Crystal; Case; Theory; Remark; Result
amorphous InGaZnO4 quenched at 270 K/ps; "Ga atom (neighbours O at 1.87, 1.87 and 1.91 Å; H at 1.51 Å; nearest metal In at 2.96 Å; 1.51 Å from the defect) at an O vacancy holding one H (charge -1; as H on metal; the missing O was bonded to 2 In and 1 Ga; nearest metals Zn at 1.7 Å, In at 2.0 Å, In at 2.5 Å, Zn at 3.0 Å and Ga at 3.5 Å)"; LAK ΔSCF on r2SCAN geometries; "not checked against measurements; a learned potential made the glass; it may ionize in a larger cell; metals trap two of the electrons, and in HSE06 such forms are almost never as stable as charge +1; without the cell's charged background, about 0.2 eV higher per unit of positive charge"; core-level Ga 2p binding-energy shift (relative to its element's mean in the defect-free film) -0.20 eV
amorphous Al2O3 surface bearing 7.2 OH groups per nm²; "reaction Hacac → acac* + H* (by O-H scission; Hacac = acetylacetone (enol)), 1.11 nm² cell, gas at 10 Pa"; transition-state theory on optB88-vdW//r2SCAN+rVV10; "r2SCAN+rVV10 missed its lab check on sticking probabilities; a lower path may exist; one patch of a glass that a learned potential made; the product can fall back, so it assumes a further step that takes 1 s; the slab has a lower form; with estimated vibrations"; "log10 of the net rate per site in s⁻¹, ignoring competing reactions (150 °C) -3.1; log10 of the net rate per site in s⁻¹, ignoring competing reactions (250 °C) -3.5; log10 of the net rate per site in s⁻¹, ignoring competing reactions (350 °C) -5.3; log10 of the net rate per site in s⁻¹, ignoring competing reactions (450 °C) -6.6"
slab model of the tetragonal HfO2 (101) surface (P42/nmc, free-standing, 6 cation layers); indexed on a 3.6 × 3.6 × 5.2 Å cell, bare, doped with 1 Ca for Hf and 1 O vacancy per 45 Å² cell, dopants in the outermost cation layer; r2SCAN on r2SCAN+rVV10 geometries; "not checked against measurements; includes the doped film's leaving its phase"; "solution energy (taking up rock-salt CaO and giving off monoclinic HfO2) -2.622 eV per Ca; change on doping in the vacuum-level step (face near the dopants minus far face) 1.62 eV"
gas-phase dissociative ionization e⁻ + CuCp(C2H4) → CuCp⁺ + C2H4 + 2 e⁻; -; ωB97M-V//ωB97X-D3(BJ); not checked against measurements; thermochemical threshold energy at 0 K 9.14 eV